According to r²SCAN+U+rVV10 shifted to the HSE06 gap, NpMnTlBr<sub>6</sub> (space group P-31c, trigonal) has a refractive index at 589 nm (across c) of 1.92 and a refractive index at 589 nm (along c) of 1.87. According to DFT-r2SCAN, WRhPdPt (space group P4mm) has a plasma frequency of 6.83 eV, a rms Fermi velocity of 6.10 ×10⁵ m/s, a resistivity times mean free path of 6.65 ×10⁻¹⁶ Ω m², a lowest plasma frequency of 4.31 eV, a highest plasma frequency of 7.79 eV and a resistivity times mean free path along best axis of 5.19 ×10⁻¹⁶ Ω m². According to DFT-r2SCAN, AgBaGe (space group Pmma, orthorhombic) has an interband ε2 (3 eV) of 11 and an interband ε2 (5 eV) of 5.1. At the r²SCAN+rVV10 level, C<sub>11</sub>H<sub>11</sub>NO<sub>3</sub>S (space group P-1, triclinic) shows an energy above hull of 155 meV/atom, a cohesive energy of 4.99 eV/atom and a density of 1.59 g/cm³. According to DFT-r2SCAN, LaRbP<sub>4</sub>O<sub>12</sub> (space group P2<sub>1</sub>, monoclinic) has a quadrupole coupling size (La) of 26.7 MHz and a highest NQR line (La) of 5.63 MHz. According to DFT-r2SCAN, CrAl2 (space group Cmcm) has a net magnetic moment of 0.00 μB/atom. According to r²SCAN+SOC, SrSe<sub>2</sub> (space group I4/mcm, tetragonal) has a valence spin splitting of 0.00 meV, a valence spin splitting coefficient α of 0.00 eV Å, a conduction spin splitting of 0.00 meV and a conduction spin splitting coefficient α of 0.00 eV Å. According to r²SCAN+rVV10, C<sub>8</sub>H<sub>10</sub>K<sub>2</sub>O<sub>10</sub> (space group P2<sub>1</sub>/c, monoclinic) has a shear modulus of 15.1 GPa, a Young's modulus of 38.6 GPa, a Poisson ratio of 0.28, a density of 1.99 g/cm³, a hydrostatic bulk modulus of 24.8 GPa and a universal anisotropy index of 1.7. According to r²SCAN+rVV10, AlCl3 (space group C2/m) has a bulk modulus of 24 GPa. According to r²SCAN+rVV10 shifted to the HSE06 gap, Na4U3S8 (space group R-3m) has a refractive index at 589 nm (across c) of 3.06 and a refractive index at 589 nm (along c) of 2.04. At the DFT-r2SCAN level, IrNi<sub>2</sub>Mn (space group I-4m2, tetragonal) shows a shear modulus of 108 GPa, a Young's modulus of 278 GPa, a Poisson ratio of 0.28, a density of 12.5 g/cm³, a hydrostatic bulk modulus of 214 GPa and a universal anisotropy index of 0.79. According to DFT-r2SCAN, AuZr<sub>6</sub>Te<sub>2</sub> (space group P-62m, hexagonal) has a bulk modulus of 121 GPa. At the r²SCAN+U level, SrV<sub>2</sub>O<sub>10</sub>P<sub>2</sub> (space group Fdd2, orthorhombic) shows an electron mass (along a) of 1.3 m_e and an electron mass (along c) of 3.4 m_e. At the DFT-r2SCAN level, GaZnBaGe<sub>2</sub> (space group I-4m2, tetragonal) shows a reflectance (450 nm) of 58 %, a reflectance (550 nm) of 61 %, a reflectance (633 nm) of 58 % and a reflectance (650 nm) of 57 %. According to r²SCAN+U, orthorhombic perovskite CrScO<sub>3</sub> has a bulk over shear modulus of 2.03, a longitudinal sound speed of 8.63 km/s, a transverse sound speed of 4.70 km/s, a mean sound speed of 5.24 km/s, a Debye temperature of 725 K and a minimum lattice thermal conductivity of 2.2 W/(m K). At the r²SCAN+rVV10 level, AcCaPS (space group R3m, rhombohedral) shows an energy above hull of 91 meV/atom, a cohesive energy of 5.19 eV/atom, a density of 5.00 g/cm³ and a formation energy with spin-orbit coupling of -2.024 eV/atom.